Computed values

free-standing Hf0.5Zr0.5O2 slab (parent phase: tetragonal P42/nmc, orientation: (110), cation layers: 4), indexed on a 3.6 × 3.6 × 5.2 Å cell, Hf and Zr in alternate planes, in-plane lattice relaxed, with areas as cut, bare, held to its symmetry / r²SCAN+rVV10 (remark: not checked against measurements; keeps its phase only while its symmetry is held) / surface energy (mean of both faces): 2.32 J/m² / energy relative to the bulk monoclinic (P21/c) phase: 1044.1 meV per cation / magnitude of the difference between its faces' vacuum levels: 0.00 eV